DFT results

crystal & symmetry & case & functional & result & experiment \\
\hline
orthorhombic PbGe$_2$O$_6$ & Pbcn & - & HSE06 & computed min. direct gap 2.26 eV & - \\
andalusite (Al$_2$SiO$_5$) & - & - & HSE06 & computed min. direct gap 6.85 eV & band gap 9.2 eV (andalusite, 300 K, normal-incidence specular reflectance) \\
monoclinic NiGaF$_5$ & C2/c & - & r2SCAN+U & computed min. direct gap 4.72 eV & - \\
orthorhombic KAl$_{23}$O$_{34}$ & Amm2 & - & HSE06 & computed min. direct gap 4.08 eV; volumetric mass density 3.41 g/cm3; formation energy with respect to competing phases 63 meV per atom & - \\
cubic SrI$_2$ & Fm$\bar{3}$m & - & HSE06 & computed min. direct gap 4.06 eV & - \\
triclinic BaRhI$_6$ & P$\bar{1}$ & spin polarization neglected & r2SCAN & computed min. direct gap 1.45 eV & - \\
triclinic Li$_5$Fe$_3$Ti$_2$O$_{10}$ & P1 & - & r2SCAN+U & computed min. direct gap 1.37 eV & - \\
AlHfVO6 & P21/c & - & r2SCAN & computed min. direct gap 2.43 eV & - \\
tetragonal La$_2$Pd$_2$S$_5$ & P4$_2$/m & - & r2SCAN+rVV10 & computed min. direct gap 1.28 eV & - \\
monoclinic ZrBr$_4$ & P2/c & - & HSE06 & computed min. direct gap 3.83 eV & - \\
orthorhombic Mg$_4$Te$_3$S & Pmm2 & - & HSE06 & computed min. direct gap 2.73 eV & - \\
orthorhombic ScAlO$_3$ & Cmcm & - & HSE06 & computed min. direct gap 4.89 eV & - \\
monoclinic CdZnGe$_2$As$_2$P$_2$ & C2 & - & HSE06 & computed min. direct gap 1.37 eV & - \\
monoclinic PbAlF$_7$ & P2$_1$ & - & HSE06 & computed min. direct gap 3.97 eV & - \\
triclinic K$_3$Na(SeS)(CO$_3$) & P1 & - & HSE06 & computed min. direct gap 2.89 eV; computed band gap including spin-orbit coupling 2.83 eV & - \\
monoclinic SnTeO$_4$ & C2 & - & r2SCAN+rVV10 & computed min. direct gap 2.74 eV & - \\